Calculated properties

We ran HISS on Ba<sub>3</sub>In<sub>5</sub> (P6<sub>3</sub>/mmc) and found that its density of states within about 0.4 eV of the Fermi level is 0.401 states/eV per atom.
We ran r2SCAN+D3(BJ)-ATM on a neutral Sr vacancy in Sr2RuRhGe2 (P-4m2) (24-atom cell) and found that its density of states within about 0.4 eV of the Fermi level is 0.420 states/eV per atom.